Calculated properties

At the vdW-DF-C09 level, a neutral Ge-site vacancy (V<sub>Ge</sub>) (site 2 of 2) in Zr<sub>3</sub>Ge<sub>3</sub>N<sub>8</sub> in C2 (28-site supercell, all Δμ = 0 relative to the elemental phases) (remark: doubtful: it includes the strain energy of another functional's geometry) shows a formation energy of 4.62 eV.
At the PBE level, the (11-20) surface of CdHgZn2S4 in P3m1 (8.0 Å film) shows a mean distance to the nearest neighbour of 2.378 Å, a distance between the film's outermost nuclei of 6.694 Å and a shortest distance between two atoms of 2.272 Å.
At the PBE+D3(BJ) level, a (11-20)-oriented surface of MgGeN<sub>2</sub> in P3m1 (8.0 Å thick) shows an ionization potential of 4.98 eV.
According to vdW-DF-cx, a neutral Te-site vacancy (V<sub>Te</sub>) (site 5 of 7) in Ge<sub>2</sub>Sb<sub>4</sub>SeTe<sub>7</sub> in P1 (28 atoms per supercell) has a calculated widest gap near the Fermi level of 0.308 eV.
According to SevenNet-l3i5 (machine-learned potential), the (001) surface of rock-salt ZrN in Fm-3m (6.9 Å film) has a surface energy of 1.22 J/m².
According to LDA, a (100)-oriented surface of GaAl<sub>2</sub>As<sub>3</sub> in Imm2 (10.2 Å thick) has a calculated smallest direct gap of 1.217 eV.
According to MACE-MPA-0 (machine-learned potential), a (100)-oriented surface of Al<sub>2</sub>NP in P-4m2 (5.3 Å thick) has a surface energy of 1.18 J/m².
According to PBEsol, a (10-10)-oriented surface of PtTe<sub>2</sub> in P-3m1 (10.5 Å thick) has a density of states within about 0.2 eV of the Fermi level of 0.346 states/eV per atom.
At the AM05 level, Os<sub>2</sub>Ru<sub>2</sub>GeSn<sub>3</sub> in P1 shows a volume of 16.3 Å³ per atom.
At the PET-MAD-S 1.6 (machine-learned potential) level, a (11-20)-oriented surface of Nb<sub>2</sub>SC MAX phase in P6<sub>3</sub>/mmc (4.9 Å thick) shows a surface energy of 2.01 J/m².
According to SevenNet-0+D3(BJ) (machine-learned potential), a sheet of WMoTe<sub>4</sub> in Cm (2 monolayers) has a cleavage energy of 0.61 J/m².
At the SevenNet-l3i5 (machine-learned potential) level, a substitutional Ni impurity at the Fe site (Ni<sub>Fe</sub>) in FeNbSe<sub>4</sub> in P-6m2 (1 out of 4) (remark: doubtful: it includes the strain energy of another functional's geometry) shows a substitution energy of 0.17 eV.